Simulation summary

* Li2CuUSe4 in P2/m: r2SCAN meta-GGA size of the spin moment per copper atom with spin-orbit interaction included 0.18 Bohr magnetons, size of the spin moment per uranium atom with spin-orbit interaction included 1.54 Bohr magnetons
* GaZnPt in No. 8: r2SCAN meta-GGA Pt 5d orbital occupancy per atom 9.1, DOS-weighted average of E − EF over occupied Pt 5d states -3.72 eV, Zn 3d orbital occupancy per atom 10, DOS-weighted average of E − EF over occupied Zn 3d states -7.38 eV, Ga 4s orbital occupancy per atom 1.4, DOS-weighted average of E − EF over occupied Ga 4s states -6.66 eV
* LaIrSbO6 in P312: r2SCAN meta-GGA atomic volume 14 Å³ per atom
* Sr3Zn3Al2 in Cmcm: r2SCAN meta-GGA plasma energy ħω_p 2.98 eV, Fermi velocity vF (rms) 4.18 ×10⁵ m/s, ρ0 × λ 25.2 ×10⁻¹⁶ Ω m², lowest free-carrier plasma energy 2.14 eV, ħω_p (max) 3.55 eV, ρ × λ (best axis) 17.5 ×10⁻¹⁶ Ω m²
* spinel Rh₂MgO₄ in No. 227: HSE06 hybrid DFT calculated E_gap 3.1 eV
* InAg₂Mg₆ in No. 71: r2SCAN meta-GGA E_f -0.1 eV/atom
* PtPd₂RhGe₂ in No. 26: r2SCAN meta-GGA ρλ product along the least favorable axis 49.0 ×10⁻¹⁶ Ω m²
* C₄H₇ON in No. 2: r2SCAN+rVV10 effective hole mass 15° away from the [11−1] direction 4.0 mₑ, hole effective mass at 20° from the normal to the ac plane 9.6 mₑ, effective hole mass 14° away from the [101] direction 22 mₑ
* NbBaAs in No. 129: r2SCAN+rVV10 absorptive part ε2 of the interband dielectric function averaged from 800 to 2500 nm 13
* CuPd₆Fe₅ in No. 71: r2SCAN meta-GGA calculated E_gap 0.0 eV
* SrTaRh2 in P4/mmm: r2SCAN meta-GGA Sr-site Vzz -13.7 ×10²¹ V/m², electric field gradient asymmetry η at the strontium nucleus 0.00, modulus of the strontium nuclear quadrupole coupling e²Qq/h 101 MHz, position of the highest-frequency peak in the strontium NQR spectrum 16.8 MHz, Ta-site Vzz 5.02 ×10²¹ V/m², electric field gradient asymmetry η at the tantalum nucleus 0.00
* HfNbMn in I4mm: r2SCAN meta-GGA atomic volume 17 Å³ per atom
* Zn₄AuPd in No. 12: r2SCAN meta-GGA Pd 4d orbital occupancy per atom 9.6, DOS-weighted average of E − EF over occupied Pd 4d states -3.21 eV, Au 5d orbital occupancy per atom 9.8, DOS-weighted average of E − EF over occupied Au 5d states -5.15 eV, Zn 3d orbital occupancy per atom 10, DOS-weighted average of E − EF over occupied Zn 3d states -7.56 eV
* Ga₆IrCa in No. 123, iridium-193 Mössbauer spectra: r2SCAN meta-GGA isomer shift (IS) at the Ir site relative to Ir metal 0.37 mm/s
* Co₂YRbCl₈ in No. 12: r2SCAN+U+rVV10 shifted to the HSE06 gap refractive index in the long-wavelength limit 1.70, ε_inf 2.88, refractive index at a wavelength of 589 nm 1.72, double refraction at long wavelengths 0.038, Δn at 589 nm 0.043, Abbe coefficient 36
* AgLi₂Na₃Cl₆ in No. 12: HSE06 hybrid DFT calculated E_gap 5.0 eV